Computed values

Formula  Case  Functional  Remark  Arrhenius activation energy Ea with the adsorbed state as initial state, T = 250 °C [eV]  log10(A / s⁻¹) for the reaction from the adsorbed state at 250 °C  log k (base 10, k in s⁻¹) for the surface reaction from the adsorbed state at 250 °C  log10(k_rev/s⁻¹) at 250 °C  log10 of the reactive sticking probability at 250 °C
amorphous SiO2 with 4.1×10¹⁴ OH/cm²  reaction OH* + CF3C2H4SH → C3H4F3S* + H2O, in-plane cell area 1.45 nm², pressure of the gas 10 Pa  transition-state theory on r²SCAN+rVV10  this method missed its lab check on sticking probabilities; an unconfirmed saddle; one patch of a glass that a learned potential made; the slab has a lower form; with estimated vibrations  1.46  12.0  -2.1  8.5  -12.7